Simulation summary

bilayer α-In2Se3 with oppositely polarized layers (tetrahedral sides outward) in AbBcA BaCcB registry, anion sites in capitals, lowest plane first, at a biaxial strain of +1%
functional: LDA
remark: not checked against measurements
interlayer spacing between the facing atomic planes: 2.757 Å
electrostatic potential step (vacuum above minus below): 42.8 mV
interlayer shear mode of rigid layers: 14.3 cm-1
interlayer breathing mode of rigid layers: 24.1 cm-1
mean electrostatic potential at the upper layer's atoms minus the lower's: 43.6 mV

antiparallel bilayer of InSe in AbbA BaaB stacking, sites labeled bottom to top, uppercase for anions and lowercase for cations
functional: LDA
remark: not checked against measurements
interlayer spacing between the facing atomic planes: 2.950 Å
interlayer shear mode of rigid layers: 12.4 cm-1
interlayer breathing mode of rigid layers: 25.4 cm-1

R-type BN homobilayer with Ab Bc stacking, under a normal load of 4 GPa, stacking sequence read from the bottom, uppercase = anion
functional: rev-vdW-DF2
remark: not checked against measurements; sensitive to the choice of valence shells
interlayer spacing between the facing atomic planes: 3.031 Å

MoSSe/WSe2 van der Waals bilayer (AbA BcB, upper layer ordered S-Mo-Se from the interface), stacking listed bottom to top, anions in uppercase, layers strained to a common in-plane lattice constant
functional: LDA
remark: not checked against measurements
interlayer spacing between the facing atomic planes: 2.911 Å
electrostatic potential step (vacuum above minus below): 457.6 mV
interlayer shear mode of rigid layers: 22.0 cm-1
interlayer breathing mode of rigid layers: 31.5 cm-1

AbA BaC structure of the antiparallel (AP) bilayer with SnS2 above H-MoTe2, stacking listed bottom to top, anions in uppercase, layers strained to a common in-plane lattice constant
functional: LDA
remark: not checked against measurements
interlayer spacing between the facing atomic planes: 2.974 Å
electrostatic potential step (vacuum above minus below): -223.4 mV
interlayer shear mode of rigid layers: 23.0 cm-1
interlayer breathing mode of rigid layers: 33.6 cm-1

a bilayer of MoSSe (S-Mo-Se from the bottom) on MoSSe (Se-Mo-S from the bottom) in AbA BaB stacking, sites lettered from the bottom, anions in capitals
functional: LDA
remark: not checked against measurements
interlayer spacing between the facing atomic planes: 2.914 Å
interlayer shear mode of rigid layers: 20.8 cm-1
interlayer breathing mode of rigid layers: 36.3 cm-1

AbC/AcB structure of antiparallel (AP) bilayer ZrSe2, anion sites in capitals, lowest plane first, at a biaxial strain of -2%
functional: optB86b-vdW
remark: not checked against measurements; rough, as the gap is nearly or fully closed; sensitive to the choice of valence shells
interlayer spacing between the facing atomic planes: 3.070 Å

bilayer of WSSe (S-W-Se from the bottom) on MoSSe (S-Mo-Se from the bottom) in AbA BaB stacking, stacking listed bottom to top, anions in uppercase, layers strained to a common in-plane lattice constant
functional: optB86b-vdW
remark: not checked against measurements; sensitive to the choice of valence shells
interlayer spacing between the facing atomic planes: 3.133 Å

a parallel bilayer of WSe2 in AbA BcB stacking, at +2% biaxial strain, sites lettered from the bottom, anions in capitals
functional: optB86b-vdW
remark: not checked against measurements; sensitive to the choice of valence shells
interlayer spacing between the facing atomic planes: 3.164 Å

an antiparallel bilayer of SnSe2 in AbC AcB stacking, at +4% biaxial strain, sites lettered from the bottom, anions in capitals
functional: optB86b-vdW
remark: not checked against measurements; sensitive to the choice of valence shells
interlayer spacing between the facing atomic planes: 2.699 Å